- monoclinic InAlGa2S6 [Cm]: DFT-PBEsol lattice constant a 15.68 Å, lattice constant b 3.693 Å, lattice constant c 7.099 Å, density 3.910 g/cm³, mean distance to the nearest neighbour 2.335 Å, β of the conventional cell 101.9 °